We ran r²SCAN+rVV10 on a self-trapped hole in PtN2S2 (space group C2/m) (remark: no self-trapped carrier was found) and found that its energy gain upon self-trapping is 0.00 eV.